{"formula": "(-111) HfF4 surface", "case": "reaction Hf(hfac)* + F* + Hhfac(g) → Hf(hfac)2* + HF(g) at a top Hf atom (originally bonded to 6 F), 1.78 nm² supercell", "xc": "ωB97M-V//r2SCAN+rVV10", "remark": "not checked against measurements", "ΔE of ligand uptake [eV]": -0.48}
{"formula": "fluorinated monoclinic ZrO2(-111), with 18.0 F per nm²", "case": "reaction ZrBr2* + F* + SiBr4(g) → ZrBr3* + SiFBr3(g) at a top Zr atom (originally bonded to 6 F; already out on the surface, 6.4 Å from its lattice site), in a rebuilt form of the surface, 1.33 nm² cell", "xc": "RPBE//r2SCAN+rVV10", "remark": "not checked against measurements; the surface has many rebuilt forms, and lower ones may exist; the surface is metastable, as it has a lower form", "ΔE of ligand uptake [eV]": -0.11}
{"formula": "(001) SnF4 surface", "case": "reaction SnBr3* + F* + HBr(g) → SnBr4* + HF(g) at a top Sn atom (originally bonded to 6 F), 1.65 nm² supercell", "xc": "rev-vdW-DF2//r2SCAN+rVV10", "remark": "not checked against measurements; a state may be metastable", "ΔE of ligand uptake [eV]": -0.29}
{"formula": "bare α-Al2O3(0001)", "case": "reaction Al(OCH3)2* + CH3OH(g) → Al(OCH3)3* + H* (on O) at a top Al atom (originally bonded to 3 O), 1.37 nm² cell", "xc": "HSE06-D3(BJ)//r2SCAN+rVV10", "remark": "not checked against measurements", "ΔE of ligand uptake [eV]": -3.34}
{"formula": "HfOF2 in the amorphous phase", "case": "reaction Hf(acac)3* + F* + Sn(acac)2(g) → Hf(acac)4* + SnF(acac)(g) at a top Hf atom (originally bonded to 6 F), 1.39 nm² supercell", "xc": "RPBE//r2SCAN+rVV10", "remark": "not checked against measurements; a state may be metastable; crowded by its periodic images; one site of one small amorphous model", "ΔE of ligand uptake [eV]": 1.95}